Q: What does one-shot HSE06 on r2SCAN+rVV10 orbitals and geometries give for an unsupported (101) nanosheet comprising 6 cationic layers of t-Hf₀.₅Zr₀.₅O₂ (P42/nmc) (indexed with a 3.6 × 3.6 × 5.2 Å unit cell, Hf and Zr alternating plane by plane, unpassivated faces, 1 Ba at Hf sites plus 1 vacant O site per 45 Å² cell, dopants in the next-to-outermost cation layer) (remark: not checked against measurements; the doped film is only metastable)?
A: The solution energy per barium atom from rock-salt BaO, releasing monoclinic HfO₂ is -0.212 eV per Ba.

Q: What does r2SCAN on r2SCAN+rVV10 geometries give for a substrate-free TiO₂ film (tetragonal rutile, P42/mnm) with (110) orientation and 6 layers of cations (1 Ba_Ti and 1 V_O in a bare 2×1 cell of 38 Å², dopants in the first subsurface cation layer) (remark: not checked against measurements)?
A: The solution energy (taking up rock-salt BaO and giving off rutile TiO2) is 0.257 eV per Ba and the change in E_vac(dopant side) − E_vac(far side) due to doping is 0.31 eV.

Q: What does PBEsol on r2SCAN+rVV10 geometries give for a freestanding (001)-oriented monoclinic ZrO₂ (P21/c) thin film with a thickness of 6 cation layers (1 Ba_Zr and 1 V_O in a bare 2×1 cell of 54 Å², dopants in the first subsurface cation layer) (remark: not checked against measurements; includes a lasting rearrangement of the host)?
A: The solution energy per barium atom from rock-salt BaO, releasing monoclinic ZrO₂ is 0.384 eV per Ba and the change in E_vac(dopant side) − E_vac(far side) due to doping is -0.46 eV.

Q: What does r2SCAN on r2SCAN+rVV10 geometries give for an isolated MgO(100) slab of 7 cation planes built from the B1 (Fm-3m) phase (1 Ba (on Mg) per 79 Å² 3×3 cell, clean faces, dopants in the first cation layer) (remark: not checked against measurements)?
A: The solution energy (taking up rock-salt BaO and giving off rock-salt MgO) is -0.046 eV per Ba and the change in E_vac(dopant side) − E_vac(far side) due to doping is -1.39 eV.